## hydrogen interstitial (H_i) in low-density amorphous InGaZnO4, density 5.53 g/cc, averaged over O sites with 3 In + 1 Zn neighbours
r2SCAN results
remark: a learned potential made the glass; not checked against measurements
energy relative to the average O site (charge +1): 0.05 eV